DFT results

With DFT-r2SCAN, we obtain for ordered HgS$_{0.25}$Se$_{0.75}$ (space group Pm) a ρ$_{calc}$ of 7.757 g/cm3, a mean NN distance of 2.619 angstrom, a cell length a of 7.080 angstrom, a unit cell dimension b of 4.321 angstrom, a c of 7.497 angstrom and an interaxial angle β in the conventional cell of 90.02 deg.
With DFT-HSE06, we obtain for TaIr$_{2}$Cu (space group I4/mmm) (biaxial ε$_{∥}$ = -0.8%, (001) plane) a DOS near E$_{F}$ (about ±0.2 eV) of 0.322 states/eV per atom, a mean Fermi velocity ⟨v$_{F}$⟩ of 7.876 10⁵ m/s, an energy relative to the unstrained structure of 1.409 meV per atom and a mean biaxial stress (tension positive) of -1.913 GPa.
With MACE-MPA-0+D3(BJ) (machine-learned potential), we obtain for Cd$_{4}$SnSe$_{5}$ (space group Imm2) a ΔH$_{f}$ of -0.48 eV atom⁻¹.
With OFR2, we obtain for Mn$_{3}$Ni$_{2}$ (space group P4/mmm) (remark: doubtful) a calculated E$_{g}$ of 0.00 eV.
With HISS, we obtain for KAg$_{3}$ZrSe$_{4}$ (space group P-43m) (ε = +1.6% along [110], all other strain components zero) a calculated E$_{g}$ of 2.42 eV.
With TM, we obtain for ZrTaMo2 (space group Fm-3m) a ΔH$_{f}$ of -0.04 eV atom⁻¹.
Calculations on Sr$_{4}$HfGe$_{3}$O$_{12}$ (space group P-1) with WC yield a calculated E$_{g}$ of 2.08 eV.
Calculations on Nb2Pd2LiAg (space group Amm2) with DFT-PBEsol yield a DOS near E$_{F}$ (about ±0.2 eV) of 0.745 states/eV per atom.